First-principles data

crystal; system; functional; remark; result
H2PO4⁻-promoted hydrolytic scission of the Si–N bond of the Si3N4 model cluster Si(NHSiH3)2(OH)-NHSiH3 in water; plus 3 explicit H2O, etchant conc. 1 M, proceeding associatively; ωB97M-V/C-PCM//B3LYP-D4; this method missed its lab check; "Gibbs energy change ΔG for forming the prereaction complex from the separated reactants at 25 °C 19.8 kJ mol⁻¹; first transition-state free energy referenced to the reactants at infinite separation (silicon–oxygen bond formation, 25 °C) 82.1 kJ mol⁻¹; Gibbs free energy at 25 °C of adduct intermediate Int1 referenced to the infinitely separated reactants 69.8 kJ mol⁻¹; relative Gibbs energy of TS2 (hydrogen transfer, 25 °C, separated reactants as zero) 66.4 kJ mol⁻¹; free energy of intermediate 2 (an adduct) with respect to the isolated reactants at 25 °C 41.7 kJ mol⁻¹; Gibbs free energy change from the separated reactants to the product complex at 25 °C -19.2 kJ mol⁻¹"
aqueous-phase hydrolytic cleavage of the Si–Cl bond of SiH3-Cl with H3O⁺ as the acid; plus 3 explicit H2O, etchant conc. 1 M, proceeding associatively; DLPNO-CCSD(T)/CBS//B3LYP-D4 plus ωB97M-V/SMD solvation; "this method missed its lab check; probably too high, as the hydronium must stay beside the bond"; "Gibbs energy change ΔG for forming the prereaction complex from the separated reactants at 25 °C 35.7 kJ mol⁻¹; Gibbs energy of the addition intermediate at 25 °C measured from the isolated reactants 55.4 kJ mol⁻¹; ΔG_TS2 (Si-Cl breaking + H transfer, T = 25 °C, relative to the free reactants) 73.0 kJ mol⁻¹; Gibbs free energy change from the separated reactants to the product complex at 25 °C 52.0 kJ mol⁻¹"
aqueous cleavage of the Si-C bond of Si(OH)3-CH2SiH3 (a cluster model of SiC or SiCO) by HF with H3O⁺; 3 further explicit waters, etchant at 1 mol/L, its parts already together, dissociative path; ωB97M-V/SMD//B3LYP-D4; this method missed its lab check; "Gibbs energy change ΔG for forming the prereaction complex from the separated reactants at 25 °C 25.9 kJ mol⁻¹; relative Gibbs free energy of transition state 1 (H transfer, 25 °C, separated reactants = 0) 149.8 kJ mol⁻¹; ΔG for forming the first intermediate from the separated reactants at 25 °C, prior to bond cleavage 133.2 kJ mol⁻¹; Gibbs free energy of the second intermediate (bond cleaved, nothing in its place) relative to the separated reactants at 25 °C 114.9 kJ mol⁻¹; Gibbs free energy change from the separated reactants to the product complex at 25 °C -83.0 kJ mol⁻¹"
Si–H bond scission by H2F3⁻(aq) in the Si(OSiH3)3–H cluster representing the native oxide of Si; plus 3 explicit H2O, etchant conc. 1 M, proceeding associatively; PBE0-D3(BJ)/SMD//B3LYP-D4; this method missed its lab check; "Gibbs energy change ΔG for forming the prereaction complex from the separated reactants at 25 °C 37.6 kJ mol⁻¹; Gibbs free energy of the first transition state (Si-F bond formation and 2 H transfers) relative to the separated reactants at 25 °C 63.2 kJ mol⁻¹; Gibbs free energy at 25 °C of adduct intermediate Int1 referenced to the infinitely separated reactants 47.4 kJ mol⁻¹; Gibbs energy change from the separated reactants to transition state 2 (formation of the Si–F bond accompanied by hydrogen transfer) at 25 °C 88.4 kJ mol⁻¹; free energy of intermediate 2 (an adduct) with respect to the isolated reactants at 25 °C 63.0 kJ mol⁻¹; Gibbs energy of the third transition state relative to the separated reactants (Si-H breaks and 3 H transfers, 25 °C) 86.0 kJ/mol"
Hf–N bond-breaking step in wet etching of surface-oxidized hafnium nitride by aqueous HF with H3O⁺ (Hf(OH)3-NH2 cluster); pathway with the new ligand coordinating to the metal first, 3 additional explicit waters, preformed etchant complex at 1 mol/L; LC-ωPBE-D3(BJ)/SMD//B3LYP-D4; "this method missed its lab check; includes the metal's uptake of water; the metal may hold too few waters"; "Gibbs energy change ΔG for forming the prereaction complex from the separated reactants at 25 °C -180.8 kJ mol⁻¹; first transition-state free energy referenced to the reactants at infinite separation (hafnium–fluorine bond formation, 25 °C) -137.7 kJ mol⁻¹; Gibbs energy with respect to the infinitely separated reactants of the intermediate with the bond intact and a new group other than water coordinated to the metal at 25 °C -207.8 kJ mol⁻¹; free energy of the second transition state (Hf–N bond breaking) relative to the isolated reactants at 25 °C -150.3 kJ mol⁻¹; Gibbs free energy change from the separated reactants to the product complex at 25 °C -221.4 kJ mol⁻¹"
the aqueous cleavage of the Si-C bond of Si(OH)3-CH2SiH3 (a cluster model of SiC or SiCO) by F⁻; 6 further explicit waters, etchant at 1 mol/L, associative path; ωB97M-V/C-PCM//B3LYP-D4; this method missed its lab check; "Gibbs energy change ΔG for forming the prereaction complex from the separated reactants at 25 °C -4.2 kJ mol⁻¹; first transition-state free energy referenced to the reactants at infinite separation (silicon–fluorine bond formation, 25 °C) 45.8 kJ mol⁻¹; Gibbs energy of the addition intermediate at 25 °C measured from the isolated reactants 29.1 kJ mol⁻¹; Gibbs free energy of TS2 (Si–C bond cleavage with H transfer) relative to the separated reactants at 25 °C 128.1 kJ mol⁻¹; Gibbs free energy change from the separated reactants to the product complex at 25 °C -67.6 kJ mol⁻¹"
NH4⁺-assisted cleavage by F⁻ of the Si–O bond in a Si(OSiH3)3-OH cluster representing SiO2 in water; 1 M pre-complexed etchant, +3 explicit H2O, associative route; PBE0-D3(BJ)/SMD//B3LYP-D4; this method missed its lab check; "Gibbs energy change ΔG for forming the prereaction complex from the separated reactants at 25 °C 11.1 kJ mol⁻¹; first transition-state free energy referenced to the reactants at infinite separation (silicon–fluorine bond formation, 25 °C) 48.5 kJ mol⁻¹; Gibbs free energy at 25 °C of adduct intermediate Int1 referenced to the infinitely separated reactants 28.7 kJ mol⁻¹; free energy of intermediate 2 (an adduct) with respect to the isolated reactants at 25 °C 53.8 kJ mol⁻¹; Gibbs free energy change from the isolated reactants to transition state 3 (silicon–oxygen bond scission) at 25 °C 72.3 kJ mol⁻¹; Gibbs free energy change from the separated reactants to the product complex at 25 °C 28.8 kJ mol⁻¹"
neutral hydrolysis of the Hf–N bond of Hf(OH)3-NH2 (a model cluster for the oxidized hafnium nitride surface) in water; microsolvated by 3 additional waters, hydrolysis in pure water; LC-ωPBE-D3(BJ)/SMD//B3LYP-D4; "this method missed its lab check; includes the metal's uptake of water; the metal may hold too few waters"; "Gibbs energy change ΔG for forming the prereaction complex from the separated reactants at 25 °C -130.6 kJ mol⁻¹; ΔG‡ (Hf–N cleavage, 25 °C, vs. separated reactants) -72.9 kJ mol⁻¹; Gibbs free energy change from the separated reactants to the product complex at 25 °C -116.0 kJ mol⁻¹"
the aqueous cleavage of the Si-N bond of SiH(NH2)2-NHSiH3 (a cluster model of hydrogen-rich nitride or polysilazane) by acid hydrolysis with H3O⁺; 3 further explicit waters, etchant at 1 mol/L, associative path; r²SCAN-D4/SMD//B3LYP-D4; this method missed its lab check; "Gibbs energy change ΔG for forming the prereaction complex from the separated reactants at 25 °C -15.4 kJ mol⁻¹; first transition-state free energy referenced to the reactants at infinite separation (silicon–oxygen bond formation, 25 °C) -0.9 kJ mol⁻¹; Gibbs free energy at 25 °C of adduct intermediate Int1 referenced to the infinitely separated reactants -27.6 kJ mol⁻¹; free energy of intermediate 2 (an adduct) with respect to the isolated reactants at 25 °C -10.4 kJ mol⁻¹; relative free energy ΔG of the adduct INT3 at 25 °C with the separated reactants as reference -75.0 kJ mol⁻¹; G_rel (TS4, Si-O formation, 25 °C, zero at separated reactants) -33.7 kJ mol⁻¹"
aqueous-phase hydrolytic cleavage of the Si–Cl bond of Si(OH)3-Cl with H3O⁺ as the acid; plus 3 explicit H2O, etchant conc. 1 M, proceeding associatively; r²SCAN-D4/SMD//B3LYP-D4; "this method missed its lab check; probably too high, as the hydronium must stay beside the bond"; "Gibbs energy change ΔG for forming the prereaction complex from the separated reactants at 25 °C 26.0 kJ mol⁻¹; first transition-state free energy referenced to the reactants at infinite separation (silicon–oxygen bond formation, 25 °C) 63.4 kJ mol⁻¹; Gibbs energy of the addition intermediate at 25 °C measured from the isolated reactants 54.5 kJ mol⁻¹; ΔG_TS2 (Si-Cl breaking + H transfer, T = 25 °C, relative to the free reactants) 48.6 kJ mol⁻¹; Gibbs free energy change from the separated reactants to the product complex at 25 °C 18.2 kJ mol⁻¹"
the aqueous cleavage of the Ti-O bond of Ti(OH)3-OTi(OH)3 (a cluster model of TiO2) by water; 3 further explicit waters, in pure water, hydrolysis; PBE0-D3(BJ)/SMD//B3LYP-D4; "this method missed its lab check; includes the metal's uptake of water; the metal may hold too few waters; forms with a further bridge, which can be much lower, were left out"; "Gibbs energy change ΔG for forming the prereaction complex from the separated reactants at 25 °C -4.2 kJ mol⁻¹; ΔG‡ (Ti–O cleavage, 25 °C, vs. separated reactants) 42.9 kJ mol⁻¹; Gibbs free energy change from the separated reactants to the product complex at 25 °C 27.2 kJ mol⁻¹"
the aqueous cleavage of the Ge-H bond of GeH(SiH3)F-H (a cluster model of SiGe) by OH⁻; 3 further explicit waters, etchant at 1 mol/L, associative path; PBE0-D3(BJ)/SMD//B3LYP-D4; this method missed its lab check; "Gibbs energy change ΔG for forming the prereaction complex from the separated reactants at 25 °C 32.1 kJ mol⁻¹; Gibbs free energy at 25 °C of adduct intermediate Int1 referenced to the infinitely separated reactants -2.6 kJ mol⁻¹; relative free energy of the bond-cleaved second intermediate bearing a new group on its center (25 °C, sum of isolated reactants set to zero) 86.0 kJ mol⁻¹; Gibbs free energy change from the separated reactants to the product complex at 25 °C -10.7 kJ mol⁻¹"
Si(CH3)3–OSiH3 + OH⁻(aq) (Si–O cleavage, low-k SiCOH cluster model); plus 3 explicit H2O, etchant conc. 1 M, proceeding associatively; LC-ωPBE-D3(BJ)/SMD//B3LYP-D4; this method missed its lab check; "Gibbs energy change ΔG for forming the prereaction complex from the separated reactants at 25 °C 38.3 kJ mol⁻¹; first transition-state free energy referenced to the reactants at infinite separation (silicon–oxygen bond formation, 25 °C) 80.1 kJ mol⁻¹; Gibbs energy of the addition intermediate at 25 °C measured from the isolated reactants 74.3 kJ mol⁻¹; free energy of the second transition state (Si–O bond breaking) relative to the isolated reactants at 25 °C 77.5 kJ mol⁻¹; Gibbs free energy change from the separated reactants to the product complex at 25 °C 7.1 kJ mol⁻¹"
HF2⁻-mediated Hf–O bond breaking with NH4⁺ participation in the HfO2 model compound Hf(OH)3-OHf(OH)3 in water; pathway with the new ligand coordinating to the metal first, 3 additional explicit waters, preformed etchant complex at 1 mol/L; r²SCAN-D4/SMD//B3LYP-D4; "this method missed its lab check; includes the metal's uptake of water; the metal may hold too few waters; forms with a further bridge, which can be much lower, were left out"; "Gibbs energy change ΔG for forming the prereaction complex from the separated reactants at 25 °C -82.7 kJ mol⁻¹; first transition-state free energy referenced to the reactants at infinite separation (hafnium–fluorine bond formation, 25 °C) -66.9 kJ mol⁻¹; Gibbs energy with respect to the infinitely separated reactants of the intermediate with the bond intact and a new group other than water coordinated to the metal at 25 °C -160.4 kJ mol⁻¹; free energy of the second transition state (Hf–O bond breaking) relative to the isolated reactants at 25 °C -93.4 kJ mol⁻¹; Gibbs free energy change from the separated reactants to the product complex at 25 °C -122.4 kJ mol⁻¹"
Si–O bond cleavage in Si(OH)F2-OSiH3 (a cluster model of SiO2) by F⁻ in aqueous solution; plus 3 explicit H2O, etchant conc. 1 M, proceeding associatively; ωB97M-V/C-PCM//B3LYP-D4; this method missed its lab check; "Gibbs energy change ΔG for forming the prereaction complex from the separated reactants at 25 °C 8.4 kJ mol⁻¹; Gibbs free energy at 25 °C of adduct intermediate Int1 referenced to the infinitely separated reactants -21.0 kJ mol⁻¹; ΔG of TS2 vs. separated reactants (Si–O formation, 25 °C) 5.2 kJ mol⁻¹; free energy of intermediate 2 (an adduct) with respect to the isolated reactants at 25 °C 5.9 kJ mol⁻¹; relative free energy of TS3 (2 H transfers, 25 °C, isolated reactants = 0) 48.1 kJ mol⁻¹; relative free energy ΔG of the adduct INT3 at 25 °C with the separated reactants as reference 26.3 kJ mol⁻¹"
the aqueous cleavage of the Ge-O bond of Ge(OH)2F-OGe(OH)3 (a cluster model of GeO2) by HF with H3O⁺; 3 further explicit waters, etchant at 1 mol/L, its parts already together, associative path; PBE0-D3(BJ)/SMD//B3LYP-D4; this method missed its lab check; "Gibbs energy change ΔG for forming the prereaction complex from the separated reactants at 25 °C 8.0 kJ mol⁻¹; first transition-state free energy referenced to the reactants at infinite separation (germanium–fluorine bond formation, 25 °C) 26.6 kJ mol⁻¹; Gibbs free energy at 25 °C of adduct intermediate Int1 referenced to the infinitely separated reactants 8.1 kJ mol⁻¹; relative Gibbs energy of TS2 (hydrogen transfer, 25 °C, separated reactants as zero) 6.6 kJ mol⁻¹; free energy of intermediate 2 (an adduct) with respect to the isolated reactants at 25 °C 7.6 kJ mol⁻¹; Gibbs free energy change from the separated reactants to the product complex at 25 °C -2.2 kJ mol⁻¹"
Si(NHSiH3)2(OH)-NHSiH3 + 2 HF reaction in water (Si–N cleavage, silicon nitride cluster model); 1 M pre-complexed etchant, +3 explicit H2O, associative route; ωB97M-V/C-PCM//B3LYP-D4; this method missed its lab check; "Gibbs energy change ΔG for forming the prereaction complex from the separated reactants at 25 °C 23.1 kJ mol⁻¹; Gibbs free energy of the first transition state (Si-F bond formation and H transfer) relative to the separated reactants at 25 °C 41.6 kJ mol⁻¹; Gibbs energy of the addition intermediate at 25 °C measured from the isolated reactants 8.0 kJ mol⁻¹; free energy of the second transition state (Si–N bond breaking) relative to the isolated reactants at 25 °C 4.9 kJ mol⁻¹; Gibbs free energy change from the separated reactants to the product complex at 25 °C -45.6 kJ mol⁻¹"
the aqueous cleavage of the In-P bond of In(OH)2(H2O)-PH2 (a cluster model of InP) by OH⁻; 3 further explicit waters, etchant at 1 mol/L, hydrolysis; PBE0-D3(BJ)/SMD//B3LYP-D4; "this method missed its lab check; includes the metal's uptake of water; the metal may hold too few waters"; "Gibbs energy change ΔG for forming the prereaction complex from the separated reactants at 25 °C -38.9 kJ mol⁻¹; TS1 Gibbs energy minus the sum of the isolated reactant Gibbs energies (In-O formation, In-P scission, T = 25 °C) 78.5 kJ mol⁻¹; Gibbs energy of the intermediate relative to the separated reactants (with the bond broken and no new group other than water on the metal, 25 °C) 57.7 kJ/mol; relative Gibbs energy of TS2 (hydrogen transfer, 25 °C, separated reactants as zero) 58.8 kJ mol⁻¹; Gibbs free energy change from the separated reactants to the product complex at 25 °C 4.1 kJ mol⁻¹"
cleavage of the In–O bond by the oxygen atom of NH2OH in an In(OH)2(H2O)-OIn(OH)2(H2O) cluster representing In2O3 in water; 3 extra explicit H2O, [etchant] = 1 M, incoming ligand coordinates to the metal first; r²SCAN-D4/SMD//B3LYP-D4; "this method missed its lab check; includes the metal's uptake of water; the metal may hold too few waters; forms with a further bridge, which can be much lower, were left out"; "Gibbs energy change ΔG for forming the prereaction complex from the separated reactants at 25 °C -36.0 kJ mol⁻¹; first transition-state free energy referenced to the reactants at infinite separation (indium–oxygen bond formation, 25 °C) -19.6 kJ mol⁻¹; free energy of intermediate 1 (bond not yet cleaved, new ligand other than water bound to the metal) at 25 °C with respect to the separated reactants -49.5 kJ mol⁻¹; G(INT2) − G(separated reactants) at 25 °C (bond intact, new non-aqua ligand on the metal) -54.2 kJ mol⁻¹; Gibbs free energy change from the isolated reactants to transition state 3 (indium–oxygen bond scission) at 25 °C -23.1 kJ mol⁻¹; Gibbs free energy change from the separated reactants to the product complex at 25 °C -28.3 kJ mol⁻¹"
aqueous cleavage of the Si-N bond of SiCl(OH)2-NHSiH3 (a cluster model of nitride with leftover Cl) by water (helped by H3PO4); plus 3 explicit H2O, etchant conc. 1 M, proceeding associatively; ωB97M-V/SMD//B3LYP-D4; this method missed its lab check; "Gibbs energy change ΔG for forming the prereaction complex from the separated reactants at 25 °C 15.6 kJ mol⁻¹; first transition-state free energy referenced to the reactants at infinite separation (silicon–oxygen bond formation, 25 °C) 45.7 kJ mol⁻¹; Gibbs free energy at 25 °C of adduct intermediate Int1 referenced to the infinitely separated reactants 38.1 kJ mol⁻¹; G_rel of the 2nd TS (2 H transfers, T = 25 °C, zero at isolated reactants) 48.8 kJ mol⁻¹; free energy of intermediate 2 (an adduct) with respect to the isolated reactants at 25 °C -1.9 kJ mol⁻¹; Gibbs free energy change from the isolated reactants to transition state 3 (silicon–nitrogen bond scission) at 25 °C 16.8 kJ mol⁻¹"
aqueous-phase reaction of Ge(OH)3-OH with F⁻ that breaks the Ge–O bond; plus 3 explicit H2O, etchant conc. 1 M, proceeding associatively; ωB97M-V/SMD//B3LYP-D4; this method missed its lab check; "Gibbs energy change ΔG for forming the prereaction complex from the separated reactants at 25 °C 16.6 kJ mol⁻¹; first transition-state free energy referenced to the reactants at infinite separation (germanium–fluorine bond formation, 25 °C) 25.2 kJ mol⁻¹; Gibbs free energy at 25 °C of adduct intermediate Int1 referenced to the infinitely separated reactants 9.8 kJ mol⁻¹; free energy of intermediate 2 (an adduct) with respect to the isolated reactants at 25 °C 68.4 kJ mol⁻¹; G_rel of the 3rd TS (Ge–O bond scission with H transfer, T = 25 °C, zero at isolated reactants) 69.5 kJ mol⁻¹; Gibbs free energy change from the separated reactants to the product complex at 25 °C 9.5 kJ mol⁻¹"
aqueous oxidation of the Si-Si bond of Si(OSiH3)2(SiH3)-SiH3 (a cluster model of silicon under its native oxide) by peracetic acid; explicit solvation by 3 extra waters, 1 molar etchant, oxidation in more than one elementary step; ωB97M-V/C-PCM//B3LYP-D4; this method missed its lab check; "Gibbs energy change ΔG for forming the prereaction complex from the separated reactants at 25 °C 33.4 kJ mol⁻¹; Gibbs free energy of the first transition state (Si-O bond formation and 3 H transfers) relative to the separated reactants at 25 °C 81.4 kJ mol⁻¹; Gibbs energy of the addition intermediate at 25 °C measured from the isolated reactants 78.0 kJ mol⁻¹; free energy of the second transition state (formation of the Si-O bond with cleavage of the Si-Si and O-O bonds) with respect to the isolated reactants at 25 °C 98.9 kJ mol⁻¹; Gibbs free energy change from the separated reactants to the product complex at 25 °C -520.9 kJ mol⁻¹"
Si-C cleavage by HF(aq) in Si(OH)3-CH2SiH3 (cluster model for SiC or SiCO); dissociative route in 1 M etchant with 4 extra explicit solvent waters; LC-ωPBE-D3(BJ)/SMD//B3LYP-D4; this method missed its lab check; "Gibbs energy change ΔG for forming the prereaction complex from the separated reactants at 25 °C 19.9 kJ mol⁻¹; Gibbs energy of the first transition state relative to the separated reactants (Si-C breaks and 2 H transfers, 25 °C) 160.2 kJ/mol; G(intermediate) − G(separated reactants) at 25 °C (bond cleaved, no new bond in its place) 128.0 kJ mol⁻¹; ΔG‡ of TS2 measured from the separated reactants at 25 °C (Si–F formation with 2 H transfers) 154.0 kJ mol⁻¹; Gibbs free energy change from the separated reactants to the product complex at 25 °C -70.9 kJ mol⁻¹"
aqueous cleavage of the Si-C bond of Si(OH)3-CH2Cl (a cluster model of a low-k film, as made or after a plasma) by water; associative reaction in pure water with 3 more waters included explicitly; PBE0-D3(BJ)/SMD//B3LYP-D4; this method missed its lab check; "Gibbs energy change ΔG for forming the prereaction complex from the separated reactants at 25 °C 5.2 kJ mol⁻¹; Gibbs energy of the addition intermediate at 25 °C measured from the isolated reactants 58.3 kJ mol⁻¹; Gibbs free energy of TS2 (Si–C bond cleavage with 2 H transfers) relative to the separated reactants at 25 °C 165.0 kJ mol⁻¹; Gibbs free energy change from the separated reactants to the product complex at 25 °C -83.7 kJ mol⁻¹"